DFT results

When the point defect Vac_O[0] in TaV3O10 (P4, tetragonal) is calculated with r2SCAN meta-GGA (remark: unsure), the total magnetic moment change ΔM upon vacancy formation is 0.00 μ_B.
When AgMg2GaTe4 (I-42m, tetragonal) is calculated with r2SCAN+rVV10, the ρ_calc is 4.81 g/cm^3 and the E_coh is 3.13 eV atom⁻¹.